According to PET-MAD-S 1.6+D3(BJ) (machine-learned potential), rhombohedral BiI3 has a formation energy of -0.80 eV atom⁻¹. In the lab, it shows a formation enthalpy of -36 kcal/mol (AsI3 type, 298 K).
According to PBE, the Ba3Zn2As4 (010) surface [No. 12] (4.5 Å thick layer) has a γ_surf of 0.57 J/m2.
At the r2SCAN level, Sn3SiGe4 [No. 156] shows a computed electronic gap between occupied and empty levels of 0.000 eV.
At the PBE level, the ZrTiN2 (11-20) surface [No. 187] (4.6 Å thick layer) shows an average DOS within approximately ±0.2 eV of the Fermi level of 0.676 states/eV per atom.
According to LDA, a free-standing 2D crystal of PtSTe [No. 186] (N = 2 layers) has a computed bandgap of 0.00 eV.
According to PBEsol, the MgIn2TiN4 (11-20) surface [No. 187] (7.0 Å thick layer) has a conduction band minimum below the vacuum level of 3.89 eV.
According to revPBE+D3, A-type Lu2O3 (remark: doubtful: it includes the strain energy of another functional's geometry) has a formation energy of -3.47 eV atom⁻¹. Measurements on Lu2O3 (Ia-3) find a formation enthalpy of -1879 kJ/mol.
At the PBE level, the NiAs-type TiS (10-10) surface (8.5 Å thick layer) shows a mean nearest-neighbor separation of 2.398 Å, a film thickness t from the outermost nuclear positions of 7.535 Å and a smallest interatomic separation of 2.336 Å.